DFT results

1. Sn2TiTe3Se3 [P1]: mBEEF (remark: doubtful: it includes the strain energy of another functional's geometry) energy of mixing from Sn2TiSe6 and Sn2TiTe6 in the P-31m structure 3.654 meV/atom